ErCrO<sub>4</sub> (I4<sub>1</sub>22), neutral oxygen monovacancy (V<sub>O</sub>), O-rich conditions by r2SCAN+U -> change of net moment without 4f moments 2 μB
Zr<sub>3</sub>Sb(101) surface (I-4), top layer Zr, then Zr and Sb by r2SCAN -> work function 3.4 eV
NdAuIn(10-10) surface (P-62m), top layer Nd, then Au by r2SCAN -> outer atoms move out from slab middle (Nd) -0.21 Å
2H-WSe2 (P63/mmc), Mo on W's site next to interstitial H by r2SCAN -> binding energy (positive if they attract) (Mo_W(0) + H_i(+1) → Mo_W–H_i(+1)) 0.00 eV, binding energy (positive if they attract) (Mo_W(0) + H_i(0) → Mo_W–H_i(0)) 0.18 eV
magnesium metasilicate perovskite, magnesium monovacancy (V<sub>Mg</sub>) by r2SCAN with HSE06 band edges (remark: further charges may be stable) -> unpaired electrons (charge +3) 1, unpaired electrons (charge +2) 0.00, unpaired electrons (charge -1) 1, unpaired electrons (charge -2) 0.00
Ba<sub>3</sub>ZnPtO<sub>6</sub> (R-3c), oxygen-site fluorine (F<sub>O</sub>) by HSE06 -> transition level above valence band (+1/0) 2.06 eV, transition level below conduction band (+1/0) 2.25 eV, transition level above valence band (0/-1) 2.39 eV, transition level below conduction band (0/-1) 1.93 eV
Bi<sub>2</sub>Ge<sub>3</sub>O<sub>9</sub> (P6<sub>3</sub>/m) by r2SCAN -> energy of formation -1.7 eV per atom
SrPdP (P6<sub>3</sub>/mmc), neutral strontium monovacancy (V<sub>Sr</sub>), Sr-rich conditions by r2SCAN -> defect formation energy 4.4 eV
ordered Hf<sub>0.5</sub>Zr<sub>0.5</sub>O<sub>2</sub> (Pc), tungsten–strontium complex (W<sub>Hf</sub>–Sr<sub>Hf</sub>), atomically ordered alloy by r2SCAN (remark: the host may rearrange around Sr_Hf–W_Hf(+2)) -> transition level above valence band (+2/0) 0.16 eV
hexagonal GST124(10-14) surface (R-3m), top layer a half layer of Ge, then Te by r2SCAN+rVV10 -> tensile surface stress averaged over directions -0.1 N/m
monoclinic double perovskite Sr<sub>2</sub>InNbO<sub>6</sub>, niobium-site titanium (Ti<sub>Nb</sub>) by HSE06 (remark: further charges may be stable) -> transition level above valence band (+1/-1) 1.14 eV, transition level below conduction band (+1/-1) 4.14 eV
AlTaO4 (I41md), interstitial H, in the growth that favours it most by r2SCAN with HSE06 band edges -> formation energy with Fermi level in mid gap 0.36 eV
ScTi<sub>2</sub>N<sub>3</sub> (Immm), Ni at infinite dilution by r2SCAN (remark: it replaces Ti) -> heat of solution at saturation 1.37 eV, change of volume -0.2 Å³ per solute atom, solute moment 1.5 μB
C<sub>14</sub>H<sub>14</sub>CuN<sub>4</sub>O<sub>8</sub>(100) surface (P-1), top layer H (out of OH), then a half layer of H, a half layer of C, C, a half layer of H, a half layer of H, N, N, a half layer of C, C, C, a half layer of H, H, O (out of OH) and CO, from the bulk band edges by HSE06 -> ionization potential 4.8 eV
perovskite CaZrS3 (Pnma), Zr on Ca's site, in the growth that favours it most by r2SCAN with HSE06 band edges (remark: further charges may be stable) -> formation energy with Fermi level in mid gap -0.91 eV
double perovskite barium magnesium tungstate, tungsten-on-magnesium antisite (W<sub>Mg</sub>) by r2SCAN with HSE06 band edges -> unpaired electrons (charge +4) 0.00, unpaired electrons (charge +3) 1, unpaired electrons (charge +1) 3, unpaired electrons (charge 0) 0.00, unpaired electrons (charge -2) 0.00
barium zinc fluoride (Cmc2<sub>1</sub>), zinc-on-barium antisite (Zn<sub>Ba</sub>) by r2SCAN with HSE06 band edges -> zero phonon line (hole capture at charge -2) 5.64 eV, relaxation energy (hole capture at charge -2) 2.09 eV, mean phonon energy (hole capture at charge -2) 24 meV, lower bound on the Huang Rhys factor (hole capture at charge -2) 86.7, classical barrier to nonradiative capture (hole capture at charge -2) 1.51 eV, emission peak if radiative (hole capture at charge -2) 3.55 eV
HgF2 (Fm-3m), (110) surface, ending in half a plane of HgF2 over HgF2 by r2SCAN -> tensile surface stress averaged over directions 1.1 N/m
CdZn7Se8 (F-43m), Pr on Cd's site by r2SCAN with HSE06 band edges (remark: further charges may be stable; 4f levels left out) -> transition level above valence band (+1/0) 2.19 eV, transition level below conduction band (+1/0) 0.02 eV
strontium selenite (P2<sub>1</sub>/m), oxygen-site fluorine (F<sub>O</sub>), site multiplicity 2, Wyckoff letter e, coordinates 0.83 0.25 0.89 by r2SCAN with HSE06 band edges -> zero phonon line (hole capture at charge 0) 2.70 eV, relaxation energy (hole capture at charge 0) 1.75 eV, mean phonon energy (hole capture at charge 0) 37 meV, lower bound on the Huang Rhys factor (hole capture at charge 0) 47.3, classical barrier to nonradiative capture (hole capture at charge 0) 0.13 eV, emission peak if radiative (hole capture at charge 0) 0.95 eV
CdZnSe2 (P3m1), interstitial H by r2SCAN+rVV10 with HSE06 band edges -> transition level above valence band (+1/-1) 1.39 eV, transition level below conduction band (+1/-1) 0.36 eV
ordered Mg<sub>0.5</sub>Hg<sub>0.5</sub>Te (I-42d) by r2SCAN+rVV10 with HSE06 band edges -> p type limit above valence band 0.14 eV, n type limit below conduction band 0.15 eV
barium zirconium borate (R-3), barium-site erbium (Er<sub>Ba</sub>) by r2SCAN with HSE06 band edges -> zero phonon line (hole capture at charge 0) 4.74 eV, relaxation energy (hole capture at charge 0) 1.20 eV, mean phonon energy (hole capture at charge 0) 89 meV, lower bound on the Huang Rhys factor (hole capture at charge 0) 13.5, classical barrier to nonradiative capture (hole capture at charge 0) 2.59 eV, emission peak if radiative (hole capture at charge 0) 3.53 eV
C40 TaGe2 (P6422), (0001) surface, ending in TaGe2 over TaGe2 by r2SCAN -> work function 4.4 eV